Calculated properties

niobium disilicide (NbSi2) [P6_222, hexagonal], 0.2 at.% excess Nb by r2SCAN + dilute-defect thermodynamics (remark: this method missed its lab check on diffusion in compounds; a lower path may exist) → total effective activation energy (vacancy formation plus migration) for diffusion perpendicular to the c axis by Nb vacancies at 300 °C 9.35 eV, Arrhenius activation energy of D⊥c for the Nb antisite-vacancy pair at 300 °C, including defect formation and migration 2.33 eV, Arrhenius activation energy of D⊥c for the Si antisite-vacancy pair at 300 °C, including defect formation and migration 15.36 eV, effective Ea of diffusion by the divacancy mechanism at 300 °C, basal plane, sum of formation and migration energies 8.23 eV, in-plane (basal) effective diffusion activation energy for interstitial Nb at 300 °C, sum of formation and migration energies 4.90 eV
Al3Nb [I4/mmm], 0.2 at.% excess Al, D022 structure by RPBE + dilute-defect thermodynamics (remark: the same calculation in r2SCAN missed its lab check on diffusion in compounds; a lower path may exist) → total effective activation energy (vacancy formation plus migration) for diffusion perpendicular to the c axis by Nb vacancies at 300 °C 4.18 eV, effective Ea of diffusion by the divacancy mechanism at 300 °C, basal plane, sum of formation and migration energies 4.54 eV